Simulation summary

Crystal  Symmetry  Case  Theory  Result
Nb3Te  Pm-3n, no. 223  -  PBEsol + spin-orbit coupling  ΔSC 0.45 meV; relative variation of the superconducting energy gap Δ 29 %; London penetration length 54 nm; coherence length ξ 150 nm; electronic specific heat coefficient γ including electron-phonon enhancement 8.1 mJ/(K² mol of formula units); D(EF) including both spins 0.54 per eV per atom
chalcopyrite LiGaTe2  -  -  r2SCAN and r2SCAN+rVV10  static k value 9.0
HgCd2Te3  Cc, no. 9  -  r2SCAN+rVV10 and r2SCAN  stiffness matrix element C44 11.6 GPa; stiffness matrix element C55 11.7 GPa; stiffness matrix element C66 15.5 GPa; stiffness matrix element C15 5.5 GPa; stiffness matrix element C25 -5.5 GPa; stiffness matrix element C35 -0.1 GPa
Al2SbAs  I-42d, no. 122  -  r2SCAN and r2SCAN+rVV10  highest infrared-active longitudinal optical mode frequency 371 cm^-1
CrTi6O12  P-1  -  r2SCAN+U  Cr rms displacement from equilibrium along a, ⟨u_a²⟩^(1/2), at 298 K 0.054 Å; rms vibrational amplitude of Cr in the b direction at 298 K 0.057 Å; root-mean-square displacement of chromium along the c axis at 298 K 0.056 Å; Ti rms displacement from equilibrium along a, ⟨u_a²⟩^(1/2), at 298 K 0.068 Å; rms vibrational amplitude of Ti in the b direction at 298 K 0.068 Å; root-mean-square displacement of titanium along the c axis at 298 K 0.064 Å
Zn2TiON2  Cmc21, no. 36  -  HSE  ε∞ 5.34; RI 2.31; refractive index anisotropy (Δn) 0.263; below-gap reflectance 0.157; αe 10.3 Å³ per formula unit
Pr2MgNi2  P4/mbm, no. 127  -  r²SCAN  maximum phonon wavenumber 217 cm^-1; phonon band center 118 cm^-1; Debye temperature θD from the average phonon frequency 225 K; widest phononic band gap 20 cm^-1; zero-point vibrational energy 21.9 meV/atom; constant-volume specific heat capacity at 298 K 0.285 J/(g K)
Ca3TaN3  Cmcm, no. 63  inner-shell 1s electrons of N atoms, reference: TiN, in space group 225  r²SCAN  binding energy EB (E_VBM = 0) 395.54 eV; BE shift -1.63 eV; core-level shift excluding final-state screening -2.06 eV; final-state relaxation component of ΔBE 0.43 eV